Computed values

DFT-HSE06 predicts that tetragonal AgCsH2 [I-42d] has a formation energy from the elements of -0.09 eV/atom.
DFT-r2SCAN predicts that CsMn3CuAs3 [Pmm2] (remark: the magnetic order is undecided) has a maximum local magnetic moment of 3.91 Bohr magnetons, a J_s of 0.26 T, a magnitude of the spin polarization at the Fermi level of 77 % and an energy advantage of parallel spin alignment over the best alternative arrangement of -260.6 meV per magnetic atom.